compound	space group	system	functional	remark	atomic spin population (Voronoi partitioning) [electrons]
monoclinic ZrO<sub>2</sub>	-	defect pair of substitutional La on the Zr site and substitutional Ga on the Zr site, charge -1, spin 1/2, about C1 symmetry, nucleus: La with 7 O at 2.24 to 2.52 Å, part of the defect, 4.44 Å from the atom with the most spin	PBEsol on HSE06 geometries	this charge is never the stable one	0.018
bixbyite In<sub>2</sub>O<sub>3</sub>	No. 206	defect pair of an In vacancy and substitutional Hf on the In site, charge -1, spin 1/2, on the In site with 6 O at a mean 2.18 Å and the In site with 6 O at a mean 2.19 Å, about C1 symmetry, nucleus: Hf with 6 O at 1.97 to 2.24 Å, part of the defect, 5.39 Å from the atom with the most spin	DD-PBE0 on HSE06 geometries	this charge is never the stable one	0.000